DFT results

When AlRhSe<sub>3</sub> [Pnma] is calculated with r2SCAN meta-GGA, the average partial charge on aluminum by Bader partitioning is 2.21 e, the average partial charge on rhodium by Bader partitioning is 0.38 e and the average partial charge on selenium by Bader partitioning is -0.86 e.

When C12H30N4O4 [P-1] is calculated with r2SCAN+rVV10, the average partial charge on carbon by Bader partitioning is 0.44 e, the average partial charge on hydrogen by Bader partitioning is 0.17 e, the average partial charge on oxygen by Bader partitioning is -1.24 e and the average partial charge on nitrogen by Bader partitioning is -1.34 e.

When K<sub>3</sub>CaMn<sub>2</sub>Cl<sub>9</sub> [P-3m1] is calculated with r2SCAN+U+rVV10, the average partial charge on potassium by Bader partitioning is 0.90 e, the average partial charge on calcium by Bader partitioning is 1.57 e, the average partial charge on manganese by Bader partitioning is 1.47 e and the average partial charge on chlorine by Bader partitioning is -0.80 e.

When Cu<sub>2</sub>HgGeSeS<sub>3</sub> [Cm] is calculated with r2SCAN meta-GGA, the average partial charge on copper by Bader partitioning is 0.52 e, the average partial charge on mercury by Bader partitioning is 0.54 e, the average partial charge on germanium by Bader partitioning is 1.25 e, the average partial charge on selenium by Bader partitioning is -0.56 e and the average partial charge on sulfur by Bader partitioning is -0.76 e.

We ran r2SCAN meta-GGA on SrAg<sub>8</sub>In<sub>4</sub> [I4/mmm] and found that its average partial charge on strontium by Bader partitioning is 1.41 e, its average partial charge on silver by Bader partitioning is -0.26 e and its average partial charge on indium by Bader partitioning is 0.16 e.

We ran r2SCAN meta-GGA on Ba2Cu3InGe4 [P-4m2] and found that its average partial charge on barium by Bader partitioning is 1.23 e, its average partial charge on copper by Bader partitioning is -0.18 e, its average partial charge on indium by Bader partitioning is 0.26 e and its average partial charge on germanium by Bader partitioning is -0.54 e.

When Au<sub>8</sub>AlSn<sub>2</sub> [C2/m] is calculated with r2SCAN meta-GGA, the average partial charge on gold by Bader partitioning is -0.45 e, the average partial charge on aluminum by Bader partitioning is 2.00 e and the average partial charge on tin by Bader partitioning is 0.81 e.

When La7Sc [Fm-3m] is calculated with r2SCAN meta-GGA, the average partial charge on lanthanum by Bader partitioning is 0.03 e and the average partial charge on scandium by Bader partitioning is -0.20 e.

We ran r2SCAN+rVV10 on C22H18Br4O4 [C2/m] and found that its average partial charge on carbon by Bader partitioning is 0.13 e, its average partial charge on hydrogen by Bader partitioning is 0.10 e, its average partial charge on oxygen by Bader partitioning is -1.19 e and its average partial charge on bromine by Bader partitioning is 0.00 e.

When Au3Zn4 [Immm] is calculated with r2SCAN meta-GGA, the average partial charge on gold by Bader partitioning is -0.69 e and the average partial charge on zinc by Bader partitioning is 0.51 e.

When Ba<sub>3</sub>Ge<sub>6</sub>O<sub>12</sub>N<sub>2</sub> [P-3] is calculated with r2SCAN meta-GGA, the average partial charge on barium by Bader partitioning is 1.68 e, the average partial charge on germanium by Bader partitioning is 2.37 e, the average partial charge on oxygen by Bader partitioning is -1.32 e and the average partial charge on nitrogen by Bader partitioning is -1.69 e.

We ran r2SCAN meta-GGA on lanthanum phosphinate [P-1] and found that its average partial charge on lanthanum by Bader partitioning is 2.34 e, its average partial charge on hydrogen by Bader partitioning is -0.57 e, its average partial charge on phosphorus by Bader partitioning is 3.44 e and its average partial charge on oxygen by Bader partitioning is -1.54 e.

When LiCuPaTe<sub>3</sub> [Cmcm] is calculated with r2SCAN+rVV10, the average partial charge on lithium by Bader partitioning is 0.90 e, the average partial charge on copper by Bader partitioning is 0.03 e, the average partial charge on protactinium by Bader partitioning is 1.78 e and the average partial charge on tellurium by Bader partitioning is -0.90 e.

When Sc<sub>8</sub>Te<sub>4</sub>Se<sub>3</sub>S [R-3m] is calculated with r2SCAN meta-GGA, the average partial charge on scandium by Bader partitioning is 1.54 e, the average partial charge on tellurium by Bader partitioning is -1.35 e, the average partial charge on selenium by Bader partitioning is -1.62 e and the average partial charge on sulfur by Bader partitioning is -2.03 e.

When RbScCl<sub>4</sub> [Pbcn] is calculated with r2SCAN+rVV10, the average partial charge on rubidium by Bader partitioning is 0.89 e, the average partial charge on scandium by Bader partitioning is 2.02 e and the average partial charge on chlorine by Bader partitioning is -0.73 e.

We ran r2SCAN+rVV10 on C₁₃H₉CdNO₄ [C2/c] and found that its average partial charge on nitrogen by Bader partitioning is -1.34 e, its average partial charge on hydrogen by Bader partitioning is 0.09 e, its average partial charge on cadmium by Bader partitioning is 1.37 e, its average partial charge on carbon by Bader partitioning is 0.32 e and its average partial charge on oxygen by Bader partitioning is -1.25 e.

When VCrC [Fdd2] is calculated with r2SCAN meta-GGA, the average partial charge on vanadium by Bader partitioning is 1.04 e, the average partial charge on chromium by Bader partitioning is 0.77 e and the average partial charge on carbon by Bader partitioning is -1.81 e.

When MgTiO(BO<sub>3</sub>) [Pmc2<sub>1</sub>] is calculated with r2SCAN+U, the average partial charge on magnesium by Bader partitioning is 1.77 e, the average partial charge on titanium by Bader partitioning is 2.07 e, the average partial charge on boron by Bader partitioning is 2.42 e and the average partial charge on oxygen by Bader partitioning is -1.56 e.

When C<sub>26</sub>H<sub>28</sub>CoN<sub>6</sub>O<sub>8</sub> [P-1] is calculated with r2SCAN+rVV10, the average partial charge on nitrogen by Bader partitioning is -1.30 e, the average partial charge on hydrogen by Bader partitioning is 0.30 e, the average partial charge on cobalt by Bader partitioning is 1.42 e, the average partial charge on carbon by Bader partitioning is 0.32 e and the average partial charge on oxygen by Bader partitioning is -1.26 e.

When Y<sub>2</sub>Ni<sub>5</sub>Cu<sub>5</sub> [Pmmm] is calculated with r2SCAN meta-GGA, the average partial charge on yttrium by Bader partitioning is 1.72 e, the average partial charge on nickel by Bader partitioning is -0.41 e and the average partial charge on copper by Bader partitioning is -0.28 e.

We ran r2SCAN meta-GGA on Ca6Au5Bi [Cmmm] and found that its average partial charge on calcium by Bader partitioning is 1.39 e, its average partial charge on gold by Bader partitioning is -1.38 e and its average partial charge on bismuth by Bader partitioning is -1.46 e.

When Y2RhIr3P4 [P-4m2] is calculated with r2SCAN meta-GGA, the average partial charge on yttrium by Bader partitioning is 1.80 e, the average partial charge on rhodium by Bader partitioning is -0.30 e, the average partial charge on iridium by Bader partitioning is -0.76 e and the average partial charge on phosphorus by Bader partitioning is -0.25 e.

We ran r2SCAN meta-GGA on Ta<sub>5</sub>Ga<sub>2</sub>Al [I4/mcm] and found that its average partial charge on tantalum by Bader partitioning is 0.44 e and its average partial charge on gallium by Bader partitioning is -0.98 e.

When Ba<sub>2</sub>MgPoO<sub>6</sub> [Fm-3m] is calculated with r2SCAN meta-GGA, the average partial charge on barium by Bader partitioning is 1.59 e, the average partial charge on magnesium by Bader partitioning is 1.77 e, the average partial charge on polonium by Bader partitioning is 2.99 e and the average partial charge on oxygen by Bader partitioning is -1.32 e.